DFT results

crystal; symmetry; theory; remark; result
ordered In0.375Ga0.625Sb; #156; PET-OMat-S (machine-learned potential); -; energy of formation -0.1 eV per atom
PbHg2S3; #9; PBEsol; "doubtful: the cell's symmetry or starting geometry may have kept it from a lower structure; without LO-TO splitting"; top optical phonon 279 cm⁻¹